Calculated properties

1. cubic Ag1 Hf2 S4 in Fd-3m, Ag-site Au (AuAg), 12.5% Au doping: mBEEF density of states N(E) averaged over approximately EF ± 0.4 eV 0.366 states/eV per atom
2. Mo3N2 in R-3m: SevenNet-0 (machine-learned potential) elastic modulus C44 66.76 GPa, Voigt-Reuss-Hill Poisson ratio ν_VRH 0.378, polycrystalline longitudinal elastic wave velocity vl 7.075 km/s, transverse sound velocity vt of the polycrystalline aggregate 3.139 km/s, θD^el 468.6 K
3. Sc4Si2C in Fmmm: r²SCAN theoretical density 3.120 g/cm³, mean nearest-neighbour (NN) spacing 2.386 Å, average bond length from C to its 6 closest atoms 2.216 Å
4. tetragonal Mg1 Rh2 W1 in P4/mmm, W-site Ta (TaW), site fraction 1/8: PBEsol ΔE_sub -0.85 eV
5. tetragonal Ba1 Ge1 Pd1 Si2 in I4mm, Ge-site In (InGe), site fraction 1/5: r²SCAN lattice parameter along the a axis 4.482 Å, unit-cell parameter c 10.47 Å, mean dopant–neighbour distance over the 5 closest atoms 2.866 Å, volume change per atom 1.799 %
6. BaYAgTe3 in Cmcm, Cs substituting for Ba, 1 in 6: rSCAN (remark: doubtful: it includes the strain energy of another functional's geometry) ΔE_sub 2.41 eV
7. Ta8GeS15 in R3m: r2SCAN+rVV10 lattice parameter along the a axis 6.625 Å, unit-cell parameter c 36.23 Å
8. rhombohedral Pd1 Se1 Y2 in R-3m: r²SCAN density of states N(E) averaged over approximately EF ± 0.2 eV 0.685 states/eV per atom, mean magnitude of the group velocity on the Fermi surface 3.528 10⁵ m/s